Computed values

## a-HfO₂ (6.7 OH/nm²), reaction O-H* + HfCp(OMe)3 → O-Hf(OMe)3* + CpH (HfCp(OMe)3 = (cyclopentadienyl)trimethoxohafnium) at a full inhibitor layer of aniline (bound by aniline + OH* → C6H6N* + H2O; 4.2 per nm²), less one molecule per cell,, cell footprint 1.19 nm², gas pressure set to 10 Pa
transition-state theory on ωB97M-V//r²SCAN+rVV10 results
remark: not checked against measurements; a higher saddle may lie on the way; one patch of a glass that a learned potential made; the top may be a constrained point on the way into the layer; with estimated vibrations
log10(net TOF / s⁻¹) at 150 °C, without competing reactions: -3.6
log10(net TOF / s⁻¹) at 250 °C, without competing reactions: -4.6
log10(net TOF / s⁻¹) at 350 °C, without competing reactions: -5.3

## clean (100) surface of TiN, reaction [C3H5O]* + Ru(tmm)(CO)3 → [C3H5O]Ru(tmm)(CO)2* + CO (Ru(tmm)(CO)3 = tricarbonyl(trimethylenemethane)ruthenium) at a full inhibitor layer of acetone (bound by acetone → C3H5O* + ½ H2; 3.4 per nm²), cell footprint 1.78 nm², gas pressure set to 10 Pa
transition-state theory on optB88-vdW//r²SCAN+rVV10 results
remark: not checked against measurements; a higher saddle may lie on the way; from a constrained structure, not a true saddle; its electronic state is in doubt; the constraint may raise the top; the true top may be higher; with estimated vibrations
log10(net TOF / s⁻¹) at 150 °C, without competing reactions: -27.7
log10(net TOF / s⁻¹) at 250 °C, without competing reactions: -22.9
log10(net TOF / s⁻¹) at 350 °C, without competing reactions: -19.6